Calculated properties

amorphous InGaZnO_x (In/Ga/Zn molar ratio 1/1/4), O atom (bonded to 1 Ga and 2 Zn at 1.85 to 1.92 Å), non-defective cell, melt-quench realization 5 by LAK on r2SCAN geometries (remark: such values missed their lab check; a learned potential made the glass) → ¹⁷O quadrupole coupling constant (C_Q) 5.58 MHz
4H-SiC, Si-on-C antisite paired with a F substitutional on C, 4H polytype, charge 0, spin 1/2, on the quasi-cubic site of C and the quasi-cubic site of C, about C1 symmetry, nucleus: Si with 3 C at 1.86 to 1.88 Å, with the most spin by DD-PBE0 on HSE06 geometries → net spin within the atom's Voronoi cell 0.397 electrons